First-principles data

Compound	Space group	Method	Result
RaPbF4	#129	r2SCAN+rVV10	theoretical smallest direct band-gap energy E_g,dir 4.58 eV; bandgap calculated with spin–orbit coupling (SOC) 4.33 eV
Cs4NaNp3O12	#139	r2SCAN+U	Cs-site V_zz 7.18 ×10²¹ V/m²; Cs quadrupolar asymmetry parameter η_Q 0.13; Cs quadrupolar coupling magnitude 0.595 MHz; frequency of the uppermost Cs NQR line 0.127 MHz; Na-site V_zz -0.049 ×10²¹ V/m²; Na quadrupolar asymmetry parameter η_Q 0.00
Ag5PaS5	C2/m	r2SCAN	minimum silver–sulfur bond distance d_min 2.44 Å; minimum protactinium–sulfur bond distance d_min 2.60 Å
V2IrB2	#58	r2SCAN	reflectivity (450 nm) 54 %; reflectivity (550 nm) 55 %; reflectivity (633 nm) 56 %; reflectivity (650 nm) 57 %
Ca2HgAsP	#36	r2SCAN + SOC	E_g (r2SCAN+SOC) 0.83 eV
Ca6Bi3O	#36	r2SCAN+rVV10	bandgap calculated with spin–orbit coupling (SOC) 0.00 eV
CsNpPo2	#194	r2SCAN+rVV10	net spin moment 0.00 μB/atom
Sr3TiMo2O9	#5	r2SCAN+U	effective hole mass parallel to b 0.75 mₑ; m*_h (5° off [10−1]) 8.2 mₑ; m*_h (14° off [101]) 35 mₑ
Ca6Zn5Si	#65	r2SCAN	worst-axis resistivity scaling figure of merit ρ_0 × λ 21.5 ×10⁻¹⁶ Ω m²
Pd5Se2	#15	r2SCAN	Drude plasma frequency 2.68 eV; rms Fermi velocity ⟨v_F²⟩^(1/2) 2.95 ×10⁵ m/s; interconnect figure of merit ρλ 21.6 ×10⁻¹⁶ Ω m²; minimum plasma frequency 2.53 eV; maximum plasma frequency 2.88 eV; ρλ product along the best axis 18.7 ×10⁻¹⁶ Ω m²
Y2CuZn3Al4	#115	r2SCAN	average interband dielectric loss factor ε″ over the 800–2500 nm band 25
K3Pu(PO4)2	#11	r2SCAN+U	theoretical smallest direct band-gap energy E_g,dir 1.83 eV; bandgap calculated with spin–orbit coupling (SOC) 1.70 eV
Ba2SrPt4Sb3	#115	r2SCAN+rVV10	formation energy from the elements -0.90 eV atom⁻¹
Ba2Pd4PtSn3	#115	r2SCAN	interband contribution to ε_2 at 0.5 eV 68; interband contribution to ε_2 at 0.75 eV 38; interband contribution to ε_2 at 1 eV 23; interband contribution to ε_2 at 1.25 eV 16; interband contribution to ε_2 at 1.5 eV 13; interband contribution to ε_2 at 2 eV 12
SrMnHfN3	#11	r2SCAN	minimum manganese–nitrogen bond distance d_min 1.87 Å; minimum hafnium–nitrogen bond distance d_min 2.10 Å; minimum strontium–nitrogen bond distance d_min 2.59 Å
Li2CaPuF8	#82	r2SCAN shifted to the HSE06 gap	long-wavelength limit of the optical refractive index n_∞ 1.52; ε_∞ 2.32; RI at 589 nm 1.53; double refraction at long wavelengths 0.028; Δn(589 nm) 0.030; Abbe's number 64
ScMgZrCu	#99	r2SCAN	Drude plasma frequency 3.88 eV; rms Fermi velocity ⟨v_F²⟩^(1/2) 3.41 ×10⁵ m/s; interconnect figure of merit ρλ 12.5 ×10⁻¹⁶ Ω m²; minimum plasma frequency 3.20 eV; maximum plasma frequency 4.18 eV; ρλ product along the best axis 10.7 ×10⁻¹⁶ Ω m²
Y6SnSe4	#63	r2SCAN+rVV10	net spin moment 0.08 μB/atom
SrRhP	#198	r2SCAN	single-crystal elastic constant C11 117 GPa; single-crystal elastic constant C12 84.4 GPa; single-crystal elastic constant C44 41.7 GPa
C5H9Cl5MoNO2	#4	r2SCAN+rVV10	Mo quadrupolar coupling magnitude 9.17 MHz; frequency of the uppermost Mo NQR line 2.74 MHz
Sr2FeN2	#2	HSE06	theoretical band gap E_g 1.31 eV
SrAlGe	P63/mmc	r2SCAN	interband contribution to ε_2 at 3 eV 15; interband contribution to ε_2 at 5 eV 6.2
Na2TaCl6	#14	r2SCAN+rVV10	formation energy from the elements -1.83 eV atom⁻¹
ScRuCuIn	Pmmm	r2SCAN	average interband dielectric loss factor ε″ over the 800–2500 nm band 21